## GaBSi$_{4}$As$_{2}$ [I$\bar{4}$, no. 82]
PET-MAD-S 1.6 (machine-learned potential) results
remark: without LO-TO splitting
top zone-centre optical mode: 685 cm-1

## In3P2As [Immm]
mBEEF results
DOS near E$_{F}$ (about ±0.2 eV): 0.511 states/eV per atom

## AuInSn [R3m, no. 160]
PBEsol results
DOS near E$_{F}$ (about ±0.2 eV): 0.432 states/eV per atom

## CrTa$_{4}$ZrB$_{6}$ [P2/m, no. 10]
r2SCAN+rVV10 results
calculated band-gap energy: 0.0 eV